r2SCAN meta-GGA gives regular In-O bonding site near the all-amorphous interface of Al₂O₃ on InGaZnO₄ (3.3 Å into the amorphous InGaZnO4 from interface 2, total charge 0, reaction: In-O + NH3 → In-NH2 + H-O) (remark: one path at one site in one model; not checked against measurements) a forward barrier of 0.98 eV, a reverse barrier of 0.49 eV and a reaction energy (final less initial state) of 0.49 eV.
r2SCAN meta-GGA gives a Zn atom (neighbours O at 1.93, 2.05 and 2.08 Å; nearest metal Zn at 2.82 Å; 2.65 Å from the defect) with the most spin in its sphere at an O vacancy holding one H (charge 0; as H on metal; the missing O was bonded to 2 Ga and 1 Zn; nearest metals Ga at 1.8 Å, Ga at 1.9 Å, Zn at 2.6 Å, Ga at 3.5 Å and Zn at 3.6 Å) in In-Ga-Zn oxide (amorphous, 1:3:2 metal atomic ratio) (remark: a learned potential made the glass; this form is never the stable one in HSE06) a net s spin on the atom (in its PAW sphere) of 0.093 electrons, a net p spin on the atom (in its PAW sphere) of 0.061 electrons and a net d spin on the atom (in its PAW sphere) of -0.003 electrons.